Compound; Symmetry; Method; Largest atom-resolved magnetic moment [μB]; Magnetic polarization J [T]; Absolute DOS spin polarization at EF [%]; Ferromagnetic stabilization energy relative to the lowest competing magnetic order [meV per magnetic atom]
Co₃SnBi; Pnma; r²SCAN+rVV10; 1.50; 0.59; 53; 9